formula & space group & functional & result \\
\hline
Th3Pd4(02-21) & R-3 & r²SCAN+rVV10 & vacuum work function 3.21 eV \\
LiScSiO4 & Pnma & r²SCAN+rVV10 & enthalpy of formation -3.27 eV/atom \\
Sm2C2Te(111) & C2/m & r²SCAN & γ_surf 0.57 J/m^2 \\
KSrBi2 & C2/m & r²SCAN & density 5.53 g/cm³; formation energy with respect to competing phases 101 meV atom⁻¹; atomization energy per atom 2.46 eV/atom; electronic DOS g(EF) 0.33 per eV per atom \\
Pr2Te4O11 & C2/c & HSE06 & clamped-ion dielectric permittivity ε(∞) 3.92; min. optical phonon freq. (Γ point) 33 1/cm; highest zone-centre vibrational frequency including the LO shift 840 1/cm \\
La3Pd3Zn8 & Immm & PBEsol & shear modulus G 33 GPa; elastic modulus 88 GPa \\
Sc2O2Te & I4/mmm & r²SCAN & shear modulus G 45 GPa; elastic modulus 118 GPa \\
K2CdSnO4 & Pmn21 & DD-RSH-CAM with spin-orbit coupling & calculated DD-RSH-CAM minimum direct gap minus fundamental gap 0.05 eV \\